First-principles data

[r2SCAN meta-GGA] TaIr7 (Fm-3m): unit-cell parameter a = 7.760 Å, density = 21.70 g/cm3, average nearest-neighbor distance = 2.744 Å
[r2SCAN meta-GGA] tantalum arsenide (TaAs) (P63/mmc, hexagonal): calculated Eg = 0.0 eV
[AM05] intermetallic Nb3Mo2Cu2 (R3m, rhombohedral) (remark: doubtful: it includes the strain energy of another functional's geometry): formation energy per atom = 0.4 eV/atom
[MACE-MPA-0 (machine-learned potential)] CrRu8 (I4/mmm): bulk modulus = 306 GPa
[HSE06 hybrid DFT] AgCaTeF (P4/nmm, tetragonal), -0.5% uniaxial strain along [001]: calculated Eg = 2.2 eV
[r2SCAN meta-GGA] SrPbMgH6 (strontium lead magnesium hydride) (P3m1, trigonal): Debye temperature derived from elastic moduli = 314.1 K
[PET-OMat-S (machine-learned potential)] Hf2ZrN2 (R3m): elastic tensor component C44 = 93.63 GPa, isotropic Poisson ratio (VRH) = 0.262, longitudinal sound velocity vl (polycrystalline) = 5.434 km s⁻¹, polycrystalline transverse sound velocity = 3.084 km s⁻¹, Debye temperature derived from elastic moduli = 421.9 K
[r2SCAN meta-GGA] Nb5B6 (niobium boride) (Cmmm, orthorhombic), +1% uniaxial strain along [010]: electronic DOS in a window of about ±0.4 eV centered on the Fermi energy = 0.280 states/eV per atom, strain-induced change in total energy = 1.607 meV/atom, uniaxial stress σ (positive in tension) = 4.773 GPa
[mBEEF] intermetallic Mg2Ga (C2/m, monoclinic): electronic DOS in a window of about ±0.2 eV centered on the Fermi energy = 0.330 states/eV per atom
[DFT (PBEsol)] Pb2MgZnTe4 (Pm): formation energy per atom = -0.4 eV/atom
[DFT (PBEsol)] intermetallic YRh2GaSn (P4/nmm, tetragonal): density = 8.469 g/cm3, average nearest-neighbor distance = 2.659 Å, unit-cell parameter a = 4.262 Å, cell parameter along the c axis = 10.43 Å, average Sn-site bond length (5 nearest neighbors) = 2.573 Å
[GW (G0W0@r2SCAN)] MgBaC2N4 (R-3m, rhombohedral): calculated Eg = 4.2 eV
[r2SCAN meta-GGA] intermetallic SrNiIn (Pnma, orthorhombic), on the lattice of SrPtIn: electronic DOS in a window of about ±0.4 eV centered on the Fermi energy = 0.676 states/eV per atom
[PET-MAD-S 1.6 (machine-learned potential)] TaAuLi2Se2S2 (Fmm2, orthorhombic): minimum optical phonon frequency ω_min at the Γ point (imaginary modes negative) = 12.45 1/cm
[TASK] AgMg2O6I (R3, rhombohedral), R3 order with 100% unlike pairs: calculated Eg = 1.7 eV
[optPBE-vdW] BeHg2STe2 (I-4m2, tetragonal): elastic tensor component C44 = 21.73 GPa, isotropic Poisson ratio (VRH) = 0.335, longitudinal sound velocity vl (polycrystalline) = 3.157 km s⁻¹, polycrystalline transverse sound velocity = 1.575 km s⁻¹, Debye temperature derived from elastic moduli = 171.3 K
[G0W0+BSE] monoclinic TaBiBa2O6, +1.5% uniaxial strain along [001], other dimensions held: reflectance at 589 nm = 16.89 %, refractive index at 589 nm = 2.395
[PET-MAD-S 1.6 (machine-learned potential)] mitrofanovite Pt3Te4 (R-3m, rhombohedral) (remark: doubtful: it includes the strain energy of another functional's geometry): formation energy per atom = -0.4 eV/atom
[MACE-MPA-0 (machine-learned potential)] CoNiSi2 (cobalt nickel silicide) (P21, monoclinic): average volume per atom = 11 Å³ per atom
[r2SCAN meta-GGA] NiZn7 (Fm-3m), -1.2% biaxial strain in the (111) plane: unit-cell parameter a = 7.477 Å, density = 8.208 g/cm3, average nearest-neighbor distance = 2.625 Å, shortest center-to-vertex distance in the Ni coordination polyhedron = 2.625 Å, maximum distance from Ni to its first-shell neighbors = 2.662 Å, out-of-plane strain normal to (111) = 0.879 %
[BEEF-vdW] intermetallic IrCo2Pt2 (P4/n, tetragonal): total magnetic moment per atom = 0.9 μ_B/atom
[DFT (PBEsol)] MgRuIn (Amm2): minimum optical phonon frequency ω_min at the Γ point (imaginary modes negative) = 71.26 1/cm
[r2SCAN meta-GGA] sodium lanthanum titanate (NaLaTi2O6) (P4/mmm, tetragonal), -1.6% uniaxial strain along [110]: average strain perpendicular to the loading direction = 0.435 %
[r2SCAN meta-GGA] intermetallic Au9AgIn2 (I4/mmm, tetragonal), I4/mmm order with 56% unlike pairs: formation energy per atom = -0.1 eV/atom